{"compound": "BaCo2Ge", "space_group": "P63/mmc", "method": "HSE06", "formation energy per atom [eV per atom]": -0.3}
{"compound": "Sr₂NiAg", "space_group": "P6₃/mmc, hexagonal", "method": "HSE06", "theoretical E_gap [eV]": 0.0}